Q: What does RPBE give for diffusion of the Al vacancy in bulk L12 Al3Sc (remark: not checked against measurements)?
A: The E_mig is 0.91 eV.